Simulation summary

* F5Fe3O in P2_1, #4: r2SCAN+U maximum spin moment within an atomic sphere 3.82 μB, ΔE (lowest non-altermagnetic order minus lowest altermagnetic order) -3.6 meV per magnetic atom